Computed values

At the strained cells' stresses (r2SCAN+rVV10) level, orthorhombic K2Pd3Se4 (space group Fddd) shows a longitudinal elastic modulus (AMSET input) of 42 GPa.

At the strained cells' stresses (r2SCAN+rVV10) level, Sr2SiS4 (space group P21/m) shows a longitudinal elastic modulus (AMSET input) of 70 GPa.

At the strained cells' stresses (r2SCAN) level, Ba4ZrO6 (space group R-3c) shows a longitudinal elastic modulus (AMSET input) of 136 GPa.

According to strained cells' stresses (r2SCAN), orthorhombic Ag2SiSe3 (space group Cmc21) has a longitudinal elastic modulus (AMSET input) of 66 GPa.

According to strained cells' stresses (r2SCAN), Ca2P2Se6 (space group P21/c) (temperature: 300, bands: hse06, carriers: electrons, doping: 19) has a longitudinal elastic modulus (AMSET input) of 57 GPa.

At the r2SCAN level, hexagonal Ca3(BO3)P (space group P63/mmc) (temperature: 600, carriers: electrons, doping: 19) shows a longitudinal elastic modulus (AMSET input) of 137 GPa.

At the strained cells' stresses (r2SCAN+rVV10) level, Al4Bi3As (space group P-43m) (temperature: 900, bands: hse06, carriers: electrons, doping: 19) shows a longitudinal elastic modulus (AMSET input) of 91 GPa.

According to strained cells' stresses (r2SCAN), monoclinic CuBeGaSe3 (space group Cm) has a longitudinal elastic modulus (AMSET input) of 123 GPa.